When Ca2ZrTiO6 (space group P4mm) is calculated with SCAN (remark: doubtful), the direction-averaged hole mass m_h (harmonic mean) is 1.508 m0.
When wurtzite-derived magnesium germanium nitride (uniaxially strained by +3% along [010]) is calculated with GLLB-SC, the direction-averaged hole mass m_h (harmonic mean) is 0.662 m0.
When Mg3Hf2O7 (space group Cmc2_1, no. 36) ((001) in-plane biaxial strain of +4.5%) is calculated with vdW-DF-C09 (remark: doubtful), the direction-averaged hole mass m_h (harmonic mean) is 1.186 m0.
We ran DFT (PBEsol) on B3NP2 (space group P3m1, no. 156) (uniaxially strained by -0.75% along [11-20]) and found that its direction-averaged hole mass m_h (harmonic mean) is 0.348 m0.
We ran DFT-LDA on a sheet of TlF (remark: doubtful) and found that its direction-averaged hole mass m_h (harmonic mean) is 1.374 m0.
We ran LAK on Pb3HfTi2O9 (space group Cmmm, no. 65) (remark: doubtful) and found that its direction-averaged hole mass m_h (harmonic mean) is 0.514 m0.
We ran DFT (PBEsol) on ZrOSe (space group P-4m2) and found that its direction-averaged hole mass m_h (harmonic mean) is 0.520 m0.
When tetragonal tungsten trioxide (space group P4/ncc, no. 130) is calculated with DFT (PBEsol) (remark: doubtful), the direction-averaged hole mass m_h (harmonic mean) is 1.782 m0.